Calculated properties

At the HSE06 level, Zn2CrN3 (Cmc21) shows a calculated bandgap energy of 1.18 eV. At the r2SCAN+rVV10 level, Fr5CuO2Se (P4/mmm, tetragonal) shows a ΔHf of -1.14 eV atom⁻¹. According to r2SCAN, NbFePt4 (C2/m) has a cell volume per atom of 15.2 Å³ per atom. At the r2SCAN level, Ti3V3Ga2 (R32, rhombohedral) shows a minimum titanium–vanadium bond distance d_min of 2.47 angstrom and a minimum titanium–gallium bond distance d_min of 2.74 angstrom. According to r2SCAN, 193Ir Mössbauer spectroscopy of Ca2Ni3IrGa4 (P-4m2, tetragonal) has an isomeric shift of iridium referred to Ir metal of 0.30 mm/s. At the r2SCAN level, Ca8Mg2Zn (C2/m, monoclinic) shows a ΔHf of -0.04 eV atom⁻¹. According to r2SCAN, TiNb3N4 (Pm-3m, cubic) has an unscreened Drude plasma energy of 9.75 eV, a position of the lowest plasmon resonance of 16.14 eV, a localized surface plasmon resonance quality factor −ε1/ε2 at 633 nm of 3.9, an αs (opaque sample) of 11 %, a visible light transmittance of a 10 nm film of 42 % and an average imaginary part of the interband relative permittivity (800–2500 nm) of 14. According to r2SCAN+rVV10, La4Sb2Te (I-42d, tetragonal) has an orbital-resolved DOS at EF for La 5d (eV⁻¹ per La atom) of 1.35, an orbital-resolved DOS at EF for La 4f (eV⁻¹ per La atom) of 0.13, an orbital-resolved DOS at EF for Sb 5s (eV⁻¹ per Sb atom) of 0.008, an orbital-resolved DOS at EF for Sb 5p (eV⁻¹ per Sb atom) of 0.17, an orbital-resolved DOS at EF for Te 5s (eV⁻¹ per Te atom) of 0.007 and an orbital-resolved DOS at EF for Te 5p (eV⁻¹ per Te atom) of 0.11.